Calculated properties

AgCu3Pt2 in P3m1 was studied in r2SCAN, where its DOS within ~0.2 eV of EF equals 0.343 states/eV per atom, its polarization-averaged intraband plasma energy equals 7.055 eV, its intraband plasma frequency ωp (E ∥ ab) equals 7.696 eV, its intraband plasma energy for polarisation parallel to the c axis equals 5.556 eV, its ⟨ρλ⟩ (orientational average) equals 8.728 10⁻¹⁶ Ω m² and its in-plane ρλ product equals 7.247 10⁻¹⁶ Ω m².
Ag2AlBS4 in #82 (-1.5% equibiaxial strain in (001)) was studied in optB88-vdW, where its strain energy Es equals 1.946 meV atom⁻¹ and its mean in-plane stress (negative in compression) equals -1.096 GPa.
Within r2SCAN, CuHg2GaTeS3 in #8 is found to have a volume per atom of 24.2 Å^3/atom.
Cs4Ca2Te3S in #8 (applied [001]–[010] shear of +1.5%) was studied in LDA, where its strain energy Es equals -0.032 meV atom⁻¹ and its shearing stress equals 0.021 GPa.
Ba2ZnCd3Al2Si2 in #5 was studied in r2SCAN, where its average bond length from Ba to its 16 closest atoms equals 3.566 Å.
Within r2SCAN, CaAcGaO4 in I4mm is found to have an E_form of -2.98 eV per atom.
Within r2SCAN, Hf2ZrSe5S in #8 is found to have an average bond length from S to its 3 closest atoms of 2.555 Å and an average bond length from Se to its 3 closest atoms of 2.670 Å.
Cd3In2GaAs3S3 in #8 was studied in HSE06 (remark: doubtful: it includes the strain energy of another functional's geometry), where its E_form equals -0.58 eV per atom.